DFT results

formula  space group  system  functional  remark  result
monoclinic Li2ZnSiO4 (lithium zinc silicate)  C2/m  -  rigid-ion Morse (force field)  without LO-TO splitting  top optical phonon 843 cm⁻¹
tetragonal ordered EuS0.5Te0.5  P4/mmm  +3% uniaxial strain along [100], other dimensions held  HSE06  -  largest spin moment on one atom 6.715 μB
trigonal Rh5Co  P-3m1  +1% biaxial strain in the (0001) plane  PBEsol  -  calculated band gap 0.00 eV
C10HgMn2O10  P-1  -  sX-LDA  -  calculated band gap 3.24 eV
KNbO3  Pm-3m  +1% uniaxial strain along [001]  PBEsol  -  median energy of the optical transitions 5.020 eV; energy relative to the unstrained cell 1.402 meV/atom; uniaxial stress, positive in tension 3.729 GPa
monoclinic K6H2ClF3  Cm  -  r2SCAN+D3(BJ)  -  volume 21.4 Å³ per atom
trigonal CaLaNi2Pb2  P-3m1  -  r²SCAN  -  density 8.513 g/cm³; mean distance to the nearest neighbour 2.865 Å; lattice constant a 4.619 Å; lattice constant c 7.504 Å; mean distance from the Ni site to its 3 nearest neighbours 2.667 Å
tetragonal RuAu3Al4  P4/mmm  -  HSE06  -  volume 15.2 Å³ per atom
orthorhombic Ru2TaVO8  Imm2  +1.2% biaxial strain in the (010) plane  PBEsol  -  density of states within about 0.4 eV of the Fermi level 0.423 states/eV per atom; energy relative to the unstrained cell 5.214 meV/atom; mean in-plane stress, positive in tension 6.456 GPa
ScIr2Co  P4/mmm  -  LDA  -  volume 13.6 Å³ per atom
tetragonal MnCo3Ni12  P4/mmm  -  HISS  -  net moment 1.18 μB per atom
orthorhombic O (oxygen)  Cmcm  -  HSE06+D3  doubtful: two programs disagree under rev-vdW-DF2  mean distance to the nearest neighbour 1.207 Å
tetragonal Pt3AuPd2Cu6  I4mm  +1.5% biaxial strain in the (100) plane  PBEsol  -  energy relative to the unstrained cell 3.749 meV/atom; mean in-plane stress, positive in tension 2.891 GPa
stannite copper cadmium tin sulfide  -  -1% uniaxial strain along [110]  r²SCAN  -  energy relative to the unstrained cell 0.569 meV/atom; uniaxial stress, positive in tension -0.796 GPa
tetragonal Ti2IrPtNi2Zn2  P-4m2  -  PBEsol  -  energy of formation -0.58 eV per atom
MgPt4PdSb  P4/mmm  -  HSEsol  -  calculated band gap 0.00 eV